Calculated properties

Compound & Symmetry & Case & Functional & Calculated band gap [eV] \\
\hline
Ni$_2$Fe & Cmcm & (001) face, film 8.7 angstroms in thickness & HSE06 & 0.0 \\
Zn$_4$La & Cmcm & (100) face, film 12.5 angstroms in thickness & r²SCAN & 0.0 \\
CsRbMg2P2 & P4mm & - & HSE06 & 2.2 \\
Ag$_5$AuY$_6$ & P2/m & (001) face, film 7.6 angstroms in thickness & PBEsol & 0.0 \\
GdCd2 & P6/mmm & - & HSE06 & 0.0 \\
Ti$_4$TaC$_5$ & I4/m & - & r2SCAN+SOC & 0.0 \\
NbZnF$_6$ & P312 & - & PBEsol & 0.0 \\
Ti5Ta & P-62m & (10-10) surface, 4.3 Å film & HSE06 & 0.0 \\
AlZnAgSc & F-43m & - & r²SCAN & 0.0 \\
Zn$_2$MgSSe$_2$ & I-4m2 & - & HSE06 & 3.0 \\
Sr3Ag & R-3c & - & SG4 & 0.0 \\
In$_2$Au$_5$Sb$_2$ & P-3m1 & (10-10) face, film 14.2 angstroms in thickness & PBEsol & 0.0 \\